Computed values

Formula & Symmetry & Case & Theory & Remark & Result \\
\hline
AgInAt4 & I-4 & -0.8% biaxial strain parallel to (001) & PBEsol & doubtful & mean electronic dielectric constant ε∞ 6.547; polarization-averaged long-wavelength refractive index 2.559 \\
ordered Cd0.2Zn0.8S0.6Se0.4 & R3m & - & PBEsol & doubtful & mean electronic dielectric constant ε∞ 6.794; isotropic average of the lattice thermal conductivity tensor at 300 K 5.603 W/(m·K); lattice thermal conductivity perpendicular to the c axis at 300 K 6.583 W/(m·K); c-axis lattice thermal conductivity at 300 K 3.642 W/(m·K); isotopically pure lattice thermal conductivity κ_pure at 300 K, averaged over x, y and z 5.791 W/(m·K); polarization-averaged long-wavelength refractive index 2.607 \\
CsAgSnCl6 & P312 & +2.25% shear strain between [11-20] and [1-100] & SOGGA11 & - & mean electronic dielectric constant ε∞ 2.551; polarization-averaged long-wavelength refractive index 1.597 \\
Mg4S5O3 & R3 & - & r2SCAN+D3(BJ)-ATM & - & mean electronic dielectric constant ε∞ 4.952; polarization-averaged long-wavelength refractive index 2.225; birefringence n∥ − n⊥ relative to the optic axis 0.146 \\
Ga3GeCN3 & Pm & at 4.5 GPa & LDA & - & mean electronic dielectric constant ε∞ 6.145; polarization-averaged long-wavelength refractive index 2.479 \\
SeO3 & Pnna & - & r²SCAN & - & mean electronic dielectric constant ε∞ 4.707; polarization-averaged long-wavelength refractive index 2.170 \\
Sr2Zn2OSe2F2 & I4/mmm & - & PBEsol & - & mean electronic dielectric constant ε∞ 5.335; polarization-averaged long-wavelength refractive index 2.310; birefringence n∥ − n⊥ relative to the optic axis -0.267; lowest Γ-point phonon frequency excluding acoustic modes (imaginary reported as negative) -27.92 cm-1 \\
CsK3H4O4 & P1 & - & PBEsol & doubtful: it relaxed to a cell whose proportions differ from the given one's by over 8% & mean electronic dielectric constant ε∞ 2.717; polarization-averaged long-wavelength refractive index 1.648 \\
BaCa2SrTaNbO9 & P3m1 & - & PBEsol & - & mean electronic dielectric constant ε∞ 3.949; polarization-averaged long-wavelength refractive index 1.987; birefringence n∥ − n⊥ relative to the optic axis -0.188 \\
ordered Na0.25Li0.75Cl & Imm2 & - & r²SCAN & - & mean electronic dielectric constant ε∞ 2.375; polarization-averaged long-wavelength refractive index 1.541 \\
AgZn2AlSe2S2 & Fmm2 & - & r2SCAN+D3(BJ) & - & mean electronic dielectric constant ε∞ 5.871; polarization-averaged long-wavelength refractive index 2.423 \\
BaSrCaWO6 & Cm & - & r²SCAN & - & mean electronic dielectric constant ε∞ 4.085; polarization-averaged long-wavelength refractive index 2.021 \\
BeCd2Te3 & P3m1 & -2.4% biaxial strain parallel to (0001) & PBEsol & doubtful & mean electronic dielectric constant ε∞ 8.643; polarization-averaged long-wavelength refractive index 2.940 \\
Cu4TiTe4 & I-42m & [110] axis strained uniaxially by +1.5% & PBEsol & doubtful & mean electronic dielectric constant ε∞ 13.63; polarization-averaged long-wavelength refractive index 3.692 \\
ordered NaIn0.5Al0.5S2 & I-4 & - & r²SCAN & - & mean electronic dielectric constant ε∞ 4.003; polarization-averaged long-wavelength refractive index 2.001; birefringence n∥ − n⊥ relative to the optic axis 0.013 \\
NaCaP & F-43m & - & r²SCAN & - & mean electronic dielectric constant ε∞ 5.361; polarization-averaged long-wavelength refractive index 2.315; birefringence n∥ − n⊥ relative to the optic axis 0.000 \\
YScNb2O8 & P2 & - & PBEsol & - & mean electronic dielectric constant ε∞ 5.269; polarization-averaged long-wavelength refractive index 2.295 \\
cubic RbTaO3 & - & - & PBEsol & - & mean electronic dielectric constant ε∞ 5.731; polarization-averaged long-wavelength refractive index 2.394; birefringence n∥ − n⊥ relative to the optic axis 0.000 \\
CsHgBrI2 & P21/m & - & r²SCAN & - & mean electronic dielectric constant ε∞ 3.501; polarization-averaged long-wavelength refractive index 1.871 \\
ScBi2SbS6 & P1 & - & PBEsol & - & mean electronic dielectric constant ε∞ 11.30; polarization-averaged long-wavelength refractive index 3.362 \\
LuZnPO & R-3m & - & PBEsol & doubtful & mean electronic dielectric constant ε∞ 8.852; polarization-averaged long-wavelength refractive index 2.975 \\
Rb3SbF6 & R3 & - & r2SCAN+D4 & - & mean electronic dielectric constant ε∞ 2.235; polarization-averaged long-wavelength refractive index 1.495; birefringence n∥ − n⊥ relative to the optic axis -0.024 \\
PdF4 & Fdd2 & - & PBEsol & doubtful & mean electronic dielectric constant ε∞ 5.066; polarization-averaged long-wavelength refractive index 2.251 \\
Ag2CdSiS3Se & Cm & - & HLE16 & - & mean electronic dielectric constant ε∞ 4.664; polarization-averaged long-wavelength refractive index 2.160 \\